{"formula": "monoclinic RbNaPbSe₂", "sg": "C2/m", "xc": "r²SCAN+rVV10", "hull distance [meV atom⁻¹]": 87, "cohesive energy (E_coh) [eV/atom]": 3.06, "mass per unit volume [g/cm3]": 4.39, "heat of formation with spin-orbit effects included [eV/atom]": -0.932}
{"formula": "orthorhombic Zr₃PdPt₂Zn₂In", "sg": "Amm2", "xc": "r2SCAN meta-GGA", "mean net atomic charge of Zr from Bader analysis [e]": 1.72, "mean net atomic charge of Pd from Bader analysis [e]": -1.15, "mean net atomic charge of Pt from Bader analysis [e]": -1.96, "mean net atomic charge of Zn from Bader analysis [e]": -0.05, "mean net atomic charge of In from Bader analysis [e]": 0.01}
{"formula": "monoclinic TiV", "sg": "P2₁/m", "xc": "r2SCAN meta-GGA", "minimum titanium–vanadium bond distance d_min [Å]": 2.65, "closest Ti–Ti contact distance [Å]": 2.68, "closest V–V contact distance [Å]": 2.69}
{"formula": "tetragonal Ba₂MoO₅", "sg": "I4mm", "xc": "r²SCAN shifted to the HSE06 gap", "direct optical absorption onset E_onset at 1 μm⁻¹ [eV]": 4.66, "calculated energy difference ΔE (absorption onset minus band gap) [eV]": 0.17, "direct optical absorption onset E_onset at 10 μm⁻¹ [eV]": 5.03, "direct contribution to the absorption coefficient at 589 nm [per μm]": 0.00, "theoretical maximum power conversion efficiency of a 0.5 μm thick solar cell from direct absorption [%]": 0.0}